GaN(10-10) slab with each top Ga terminated by a single NH₂ and each top N by a single H, surface N atom (bonded to 2 H, and to O of the adsorbate; accepting an H bond from N, donating an H bond to N; 0.5 Å above the adsorbate-free surface's top heavy atom) beside reacted atomic O (turned into H2NO (with NH2 from the slab, on Ga)), θ = 1.01 nm⁻²
functional: r2SCAN on r2SCAN+rVV10 geometries
remark: other products may be lower
ground-state QTAIM charge of N: -0.69 e
N Bader charge (core-hole state, incl. hole charge): -0.80 e

aluminum nitride, complex formed by C at the N position and Y at the Al position, in the q = +3 charge state
functional: r²SCAN
Bader charge on a single N atom at 3.0 Å from the defect centre: -2.37 e
N Bader charge (mean of 2 atoms, 3.1 Å from defect centre): -2.26 e
Bader charge on a single N atom at 3.3 Å from the defect centre: -2.39 e
N Bader charge (mean of 2 atoms, 3.4 Å from defect centre): -2.38 e
Bader charge on a single Al atom at 3.4 Å from the defect centre: 2.40 e
Bader charge on a single N atom at 3.5 Å from the defect centre: -2.37 e